Calculated properties

With transition-state theory on ωB97M-V//r²SCAN+rVV10, we obtain for the reaction O-H* + MoOCl4 → O-MoCl4(OH)* on a-SiO2 with a surface OH coverage of 4.1 per nm² (1.45 nm² cell, gas at 10 Pa) (remark: r2SCAN+rVV10 missed its lab check on sticking probabilities; one patch of a glass that a learned potential made; the product can fall back, so it assumes a further step that takes 1 s; the product is barely a minimum; the slab has a lower form; with estimated vibrations) a common logarithm of the net per-site reaction rate in s⁻¹ at 150 °C, competition from other reactions ignored of -16.2, a common logarithm of the net per-site reaction rate in s⁻¹ at 250 °C, competition from other reactions ignored of -15.8, a common logarithm of the net per-site reaction rate in s⁻¹ at 350 °C, competition from other reactions ignored of -15.6 and a common logarithm of the net per-site reaction rate in s⁻¹ at 450 °C, competition from other reactions ignored of -15.4.